Calculated properties

According to PBEsol+D3, the neutral point defect I_Bi in Bi1 I1 La1 Na1 in P4/mmm (32-atom supercell, elemental reference states) (remark: doubtful: it includes the strain energy of another functional's geometry) has a defect formation enthalpy ΔHf of -0.96 eV. According to PET-OMat-S (machine-learned potential), the neutral point defect V_Ta in Si6 Ta2 Zr1 in C222 (36-atom supercell, elemental reference states) has a defect formation enthalpy ΔHf of 4.00 eV. According to DFT-PBE, a neutral O vacancy (next to 1 Nb and 2 Sb) in NbSbO5 in Cc (28-atom cell, from the pure elements) has a defect formation enthalpy ΔHf of 2.70 eV. According to DFT-PBEsol, the neutral point defect Hf_Zr (site 2 of 2) in ordered Hf₀.₂₅Zr₀.₇₅O₂ in Pmm2 (24-atom supercell, elemental reference states) has a defect formation enthalpy ΔHf of -0.30 eV. According to rVV10, the neutral point defect V_Se (next to 3 Ta) in S2 Se2 Ta1 W1 in P3m1 (24-atom supercell, elemental reference states) has a defect formation enthalpy ΔHf of 2.17 eV. At the PET-OMat-S (machine-learned potential) level, a neutral Cd-on-Mg antisite in MgCd3Te4 in P3m1 (32-atom cell, from the pure elements) shows a defect formation enthalpy ΔHf of 0.84 eV. At the DFT-PBE level, the neutral point defect V_Zr in cubic BaZrO₃ in Pm3̄m (40-atom supercell, elemental reference states) shows a defect formation enthalpy ΔHf of 15.61 eV. According to r2SCAN+rVV10, the neutral point defect V_Co (next to 8 Co and 4 Nb) in ordered Ta₀.₅Nb₀.₅Co₃ in P4/mmm (32-atom supercell, elemental reference states) (remark: doubtful: it includes the strain energy of another functional's geometry) has a defect formation enthalpy ΔHf of 2.09 eV. According to DFT (LDA), the neutral point defect V_Al in ordered Ga₀.₅Al₀.₅As in Pmc2₁ (32-atom supercell, elemental reference states) (remark: doubtful: it includes the strain energy of another functional's geometry) has a defect formation enthalpy ΔHf of 4.23 eV. At the DFT-PBE level, the neutral point defect Kᵢ in ordered K₀.₅Li₀.₅TaO₃ in R3 (30-atom supercell, elemental reference states) (remark: doubtful: it includes the strain energy of another functional's geometry) shows a defect formation enthalpy ΔHf of 0.38 eV. At the rVV10 level, the neutral point defect Se_Te (site 5 of 6) in ordered W₀.₂₅Mo₀.₇₅Se₀.₅Te₁.₅ in P3m1 (36-atom supercell, elemental reference states) shows a defect formation enthalpy ΔHf of -0.70 eV. At the DFT-r2SCAN level, a neutral Hf-on-Zr antisite (site 3 of 3) in HfZr3CN3 in R3m (32-atom cell, from the pure elements) shows a defect formation enthalpy ΔHf of -0.10 eV. At the DFT (LDA) level, a neutral Te-on-Pb antisite in PbZnSeTe in R3m (28-atom cell, from the pure elements) (remark: doubtful: it includes the strain energy of another functional's geometry) shows a defect formation enthalpy ΔHf of 1.31 eV. According to PBE+D3(BJ), the neutral point defect Ga_Al in ordered Ga₀.₅Al₀.₅As₀.₅Sb₀.₅ in Pmm2 (32-atom supercell, elemental reference states) (remark: doubtful: it includes the strain energy of another functional's geometry) has a defect formation enthalpy ΔHf of 0.06 eV. According to DFT-PBEsol, the neutral point defect Pt_Fe in Co2 Fe1 Ni4 Pt1 in P4̄m2 (32-atom supercell, elemental reference states) has a defect formation enthalpy ΔHf of 0.00 eV. At the DFT-PBEsol level, a neutral As vacancy (next to 3 B and 1 In) in InGaBAs3 in P3m1 (24-atom cell, from the pure elements) shows a defect formation enthalpy ΔHf of 0.71 eV. At the rSCAN level, a neutral Na interstitial in α-NaH2N in Fddd (32-atom cell, from the pure elements) (remark: doubtful: it includes the strain energy of another functional's geometry) shows a defect formation enthalpy ΔHf of 0.95 eV. At the DFT (LDA) level, a neutral Li interstitial in In2AlGaO6 in R3 (40-atom cell, from the pure elements) (remark: doubtful: it includes the strain energy of another functional's geometry) shows a defect formation enthalpy ΔHf of -0.47 eV. At the WC level, the neutral point defect V_O (next to 2 Ga) in Ga1 La1 O4 Sr1 in I4mm (35-atom supercell, elemental reference states) (remark: doubtful: it includes the strain energy of another functional's geometry) shows a defect formation enthalpy ΔHf of 5.11 eV. According to DFT-PBEsol, the neutral point defect V_As (site 1 of 2) in ordered AlP₀.₂₅Sb₀.₂₅As₀.₅ in I4̄ (32-atom supercell, elemental reference states) has a defect formation enthalpy ΔHf of 3.60 eV. According to r2SCAN+D3(BJ)-ATM, a neutral Mg vacancy (site 2 of 2) in Mg3Zn2O5 in R-3m (40-atom cell, from the pure elements) (remark: doubtful: it includes the strain energy of another functional's geometry) has a defect formation enthalpy ΔHf of 9.02 eV. At the DFT-r2SCAN level, a neutral In-on-Si antisite in In2SiS in R3m (28-atom cell, from the pure elements) (remark: doubtful: it includes the strain energy of another functional's geometry) shows a defect formation enthalpy ΔHf of 0.81 eV. According to MACE-MPA-0 (machine-learned potential), the neutral point defect V_Sb (site 2 of 3) in a sheet of Ga1 Sb3 Se4 Te2 (20-atom supercell, elemental reference states) has a defect formation enthalpy ΔHf of 1.00 eV. According to DFT-PBE, the neutral point defect As_Ga (next to 4 P) in Al1 As1 Ga2 P2 in Imm2 (30-atom supercell, elemental reference states) (remark: doubtful: it includes the strain energy of another functional's geometry) has a defect formation enthalpy ΔHf of 2.43 eV. According to DFT-PBE, the neutral point defect V_Hf in Hf1 Te2 in P3̄m1 (27-atom host supercell, Hf-rich regime) (remark: doubtful: it includes the strain energy of another functional's geometry) has a defect formation enthalpy ΔHf of 3.81 eV. According to DFT (LDA), a neutral Te-on-S antisite in Pb5S4Te in I4/m (30-atom cell, from the pure elements) has a defect formation enthalpy ΔHf of 0.66 eV. At the DFT-PBE level, the neutral point defect V_C in C1 In1 Sc1 Ta1 in P6̄m2 (32-atom supercell, elemental reference states) shows a defect formation enthalpy ΔHf of 3.01 eV. At the DFT-r2SCAN level, the neutral point defect B_Ru in B2 Ru1 in Pmmn (24-atom host supercell, Ru-rich regime) shows a defect formation enthalpy ΔHf of 4.90 eV. According to DFT-PBE, the neutral point defect Hᵢ in Ca1 Cu1 F4 in I4/mcm (24-atom supercell, elemental reference states) has a defect formation enthalpy ΔHf of -0.01 eV. According to MACE-MPA-0 (machine-learned potential), the neutral point defect Li_Co in Co1 Li1 N2 Sr2 in P4₂/mnm (24-atom supercell, elemental reference states) has a defect formation enthalpy ΔHf of -0.03 eV. According to rev-vdW-DF2, the neutral point defect Oᵢ in B1 N1 in Fmm2 (24-atom host supercell, B-rich regime) has a defect formation enthalpy ΔHf of 1.47 eV. According to PBE+D3, the neutral point defect Hᵢ in Al in Fm3̄m (27-atom supercell, elemental reference states) has a defect formation enthalpy ΔHf of 0.78 eV.